## tetragonal Co8Ir in I4/mmm, #139
r²SCAN results
EFG tensor eigenvalue Vzz for Ir: 2.17 ×10²¹ V/m²
Ir quadrupolar asymmetry parameter ηQ: 0.00
abs(CQ) for Ir: 42.8 MHz
highest Ir NQR frequency: 21.4 MHz

## triclinic RbAgAuBr6 in P1, #1
r2SCAN+rVV10 results
EFG tensor eigenvalue Vzz for Ag: 1.48 ×10²¹ V/m²
Ag quadrupolar asymmetry parameter ηQ: 0.44

## Fr2AuAs in Cmcm
r2SCAN+rVV10 results
EFG tensor eigenvalue Vzz for Au: -54.1 ×10²¹ V/m²
Au quadrupolar asymmetry parameter ηQ: 0.11
abs(CQ) for Au: 716 MHz
highest Au NQR frequency: 359 MHz

## triclinic HgMnO3 in P-1, #2
r2SCAN+U results
EFG tensor eigenvalue Vzz for Hg: -17.4 ×10²¹ V/m²
Hg quadrupolar asymmetry parameter ηQ: 0.13
abs(CQ) for Hg: 163 MHz
highest Hg NQR frequency: 81.6 MHz

## La4Pd7Au in P-1
r²SCAN results
EFG tensor eigenvalue Vzz for Au: -36.3 ×10²¹ V/m²
Au quadrupolar asymmetry parameter ηQ: 0.29
abs(CQ) for Au: 481 MHz
highest Au NQR frequency: 244 MHz

## rhombohedral Sc4Rh2Pt in R-3m, #166
r²SCAN results
EFG tensor eigenvalue Vzz for Pt: -1.69 ×10²¹ V/m²
Pt quadrupolar asymmetry parameter ηQ: 0.00

## cubic Sr3Pt4Al4 in I-43m, #217
r²SCAN results
EFG tensor eigenvalue Vzz for Pt: -33.1 ×10²¹ V/m²
Pt quadrupolar asymmetry parameter ηQ: 0.00

## La2AuGa3 in Fmmm
r²SCAN results
EFG tensor eigenvalue Vzz for Au: 50.6 ×10²¹ V/m²
Au quadrupolar asymmetry parameter ηQ: 0.02
abs(CQ) for Au: 670 MHz
highest Au NQR frequency: 335 MHz

## orthorhombic Sr2MgPt2Al in Ibam, #72
r²SCAN results
EFG tensor eigenvalue Vzz for Pt: 5.89 ×10²¹ V/m²
Pt quadrupolar asymmetry parameter ηQ: 0.76
Al quadrupolar asymmetry parameter ηQ: 0.49

## orthorhombic Pt2Cu5Ga in Pbam, #55
r²SCAN results
EFG tensor eigenvalue Vzz for Pt: -7.75 ×10²¹ V/m²
Pt quadrupolar asymmetry parameter ηQ: 0.31

## monoclinic C6H10HgO2 in P21/c, #14
r2SCAN+rVV10 results
EFG tensor eigenvalue Vzz for Hg: -90.6 ×10²¹ V/m²
Hg quadrupolar asymmetry parameter ηQ: 0.13
abs(CQ) for Hg: 848 MHz
highest Hg NQR frequency: 425 MHz

## orthorhombic Cs2HgTaBr6 in Pmmn, #59
r2SCAN+rVV10 results
EFG tensor eigenvalue Vzz for Hg: 3.39 ×10²¹ V/m²
Hg quadrupolar asymmetry parameter ηQ: 0.10